reaction Mo(NH2)(OH)* + H* → Mo(NH2)* + H2O* on β-Mo2N(001) by non-spin-polarized r2SCAN+rVV10//rev-vdW-DF2 in VASP (remark: the same calculation in rev-vdW-DF2 missed its lab check; these minima needn't be the lowest) -> forward barrier from the local minimum just before the transition state 1.429 eV, reverse barrier from the local minimum just after the transition state 0.572 eV
CH<sub>3</sub>C* decomposition to CH<sub>2</sub>C* + H* on ZrSi<sub>2</sub>(021) by non-spin-polarized r2SCAN+rVV10//rev-vdW-DF2 (remark: the same calculation in rev-vdW-DF2 missed its lab check; these minima needn't be the lowest) -> forward barrier from the local minimum just before the transition state 0.234 eV, reverse barrier from the local minimum just after the transition state 0.324 eV
CH<sub>4</sub>(ads) → CH<sub>3</sub>(ads) + H(ads) on the Ru(10-11) surface by non-spin-polarized r2SCAN+rVV10//rev-vdW-DF2 in VASP (remark: the same calculation in rev-vdW-DF2 missed its lab check; these minima needn't be the lowest) -> forward barrier from the local minimum just before the transition state 0.572 eV, reverse barrier from the local minimum just after the transition state 1.325 eV
the reaction CH3* → CH2* + H* on Al3Sc(111) by non-spin-polarized r2SCAN+rVV10//rev-vdW-DF2 (remark: the same calculation in rev-vdW-DF2 missed its lab check; these minima needn't be the lowest) -> forward barrier from the local minimum just before the transition state 1.016 eV, reverse barrier from the local minimum just after the transition state 1.323 eV
CHC* decomposition to C2* + H* on IrAl(110) by non-spin-polarized r2SCAN+rVV10//rev-vdW-DF2 in VASP (remark: the same calculation in rev-vdW-DF2 missed its lab check; these minima needn't be the lowest) -> forward barrier from the local minimum just before the transition state 1.064 eV, reverse barrier from the local minimum just after the transition state 0.886 eV
SiClF<sub>3</sub>* decomposition to SiClF<sub>2</sub>* + F* on NbSi<sub>2</sub>(10-12) by non-spin-polarized r2SCAN+rVV10//rev-vdW-DF2 (remark: the same calculation in rev-vdW-DF2 missed its lab check; these minima needn't be the lowest) -> forward barrier from the local minimum just before the transition state 0.679 eV, reverse barrier from the local minimum just after the transition state 0.306 eV
SiFI3* → SiFI2* + I* reaction on NiSi2(111) by non-spin-polarized r2SCAN+rVV10//rev-vdW-DF2 (remark: the same calculation in rev-vdW-DF2 missed its lab check; these minima needn't be the lowest) -> forward barrier from the local minimum just before the transition state 0.300 eV, reverse barrier from the local minimum just after the transition state 1.549 eV
the reaction CCHN* → CHC* + N* on NiAl(110) by non-spin-polarized r2SCAN+rVV10//rev-vdW-DF2 in VASP (remark: the same calculation in rev-vdW-DF2 missed its lab check; these minima needn't be the lowest) -> forward barrier from the local minimum just before the transition state 1.302 eV, reverse barrier from the local minimum just after the transition state 1.097 eV
elementary step Al(CH<sub>2</sub>CHCH<sub>2</sub>)(CH<sub>3</sub>)* → Al(CH<sub>2</sub>CHCH<sub>2</sub>)* + CH<sub>3</sub>* on the (110) surface of RhAl by non-spin-polarized r2SCAN+rVV10//rev-vdW-DF2 in VASP (remark: the same calculation in rev-vdW-DF2 missed its lab check; these minima needn't be the lowest) -> forward barrier from the local minimum just before the transition state 0.998 eV, reverse barrier from the local minimum just after the transition state 0.577 eV
the reaction CH3CH2OH* + O* → CH3CH2O* + OH* on Mo(110) by non-spin-polarized r2SCAN+rVV10//rev-vdW-DF2 in VASP (remark: the same calculation in rev-vdW-DF2 missed its lab check; these minima needn't be the lowest) -> forward barrier from the local minimum just before the transition state 0.172 eV, reverse barrier from the local minimum just after the transition state 0.214 eV
reaction SiHBr* → SiH* + Br* on tetragonal MoSi2(112) by non-spin-polarized r2SCAN+rVV10//rev-vdW-DF2 in VASP (remark: the same calculation in rev-vdW-DF2 missed its lab check; these minima needn't be the lowest) -> forward barrier from the local minimum just before the transition state 0.089 eV, reverse barrier from the local minimum just after the transition state 0.648 eV
the reaction AlH2I* → AlH2* + I* on Al3Ti(110) by non-spin-polarized r2SCAN+rVV10//rev-vdW-DF2 in VASP (remark: the same calculation in rev-vdW-DF2 missed its lab check; these minima needn't be the lowest) -> forward barrier from the local minimum just before the transition state 0.097 eV, reverse barrier from the local minimum just after the transition state 0.053 eV